Simulation summary

According to r2SCAN+U+rVV10 shifted to the HSE06 gap, MoAs2O7 in #14 has an onset of direct absorption at 1 per μm of 4.06 eV, a calculated onset above band gap of 0.29 eV, an onset of direct absorption at 10 per μm of 4.44 eV, a direct absorption at 589 nm of 0.00 per μm and an efficiency of an ideal solar cell 0.5 μm thick by direct absorption of 0.0 %. At the r2SCAN level, Zr4BiSb in I4mm shows a volume of 23.3 Å³ per atom.